Calculated properties

DFT-r2SCAN run on SiBCP(11-20) [#156] finished: surface energy per unit area = 2.58 J m⁻²
DFT-r2SCAN run on pyrochlore Sm₂Zr₂O₇(211) finished: surface energy per unit area = 1.78 J m⁻²